r2SCAN+rVV10 run on trigonal Tl3FrBr8 [P-3m1, No. 164] finished: ab-plane hole mass = 6.5 m0, c-axis hole mass mh,c = 29 m0